Simulation summary

HfZrSi4C6 (space group Cm), -1% biaxial strain in the (001) plane by SevenNet-l3i5 (machine-learned potential) => volume 11.9 Å³ per atom
PtIrSr2 (space group R3m) by PET-OMat-S (machine-learned potential) => formation energy -0.48 eV per atom
C18H10S4 (space group P-1), under 8 GPa pressure by r2SCAN+D3(BJ) => lattice constant a 6.310 Å, lattice constant b 6.767 Å, lattice constant c 7.677 Å, density 2.024 g/cm³, mean distance to the nearest neighbour 1.232 Å, shortest distance from S to its first shell of neighbours 1.638 Å
Ga2Al6P6BiSb (space group Cm) by DFT-PBEsol (remark: doubtful: the average over energy may be far from the value at the Fermi level itself, and can even change the other way) => density of states within about 0.4 eV of the Fermi level 0.123 states/eV per atom
ZnAl4As4S (space group R3m), -3.6% biaxial strain in the (0001) plane by DFT-HSE06 => calculated band gap 1.70 eV
MnRh2Ga (space group Fm-3m) by DFT-PBEsol => bulk modulus 217 GPa
PdPtCoY4 (space group P2/m) by DFT-r2SCAN => density of states within about 0.4 eV of the Fermi level 0.619 states/eV per atom, shear modulus (Hill average) 32.31 GPa, Young's modulus (Hill average) 86.01 GPa, Poisson's ratio (Hill average) 0.331, longitudinal speed of sound in a polycrystal 4.137 km/s, transverse speed of sound in a polycrystal 2.079 km/s
Ir4Cr (space group I4/m) by MACE-MPA-0 (machine-learned potential) => volume 14.1 Å³ per atom
Al3Cu2 (space group P-3m1), biaxial ε_∥ = -1.6%, (10-10) plane by r2SCAN+D3(BJ) => calculated band gap 0.00 eV
Sr2Pt6Si (space group C2/m), +1.5% uniaxial strain along [100] by MACE-MPA-0 (machine-learned potential) => volume 19.1 Å³ per atom
CuMg4S5 (space group Immm) by DFT-r2SCAN => volume 17.0 Å³ per atom
Fe5Co (space group Amm2), uniaxial strain ∥ [100]: +0.8% by DFT-PBEsol (remark: doubtful) => magnetic moment 0.08 μB per atom